* Mo diffusion in bulk Cu: PBEsol (remark: the same calculation in r2SCAN missed its lab check) migration energy of the Mo–vacancy pair on Cu sites 0.96 eV